Computed values

Task: estimate the LAK result for MgY₂Au (P4/mmm).
Answer: mean density of states in a window of roughly ±0.2 eV centred on EF 0.684 states/eV per atom and mean Fermi speed 4.278 10⁵ m/s